unpassivated silicon (100) in the p(2×2) tilted-dimer structure, surface Si atom (bonded to 3 Si, and to N of the adsorbate; 0.2 Å below the adsorbate-free surface's top heavy atom) beside the adsorbed product of the step SiMe3(NMe2) → SiMe3* + NMe2*, coverage 0.85 per nm²; PBEsol ΔSCF on r2SCAN+rVV10 geometries (remark: its lab check passed, but had no case like this; the product may have lower forms); binding energy Eb of the silicon 2p3/2 level with respect to the vacuum level of the surface without adsorbates (calibrated to one measured line) 104.73 eV; Si 2p3/2 core-level shift with respect to the substrate line 0.39 eV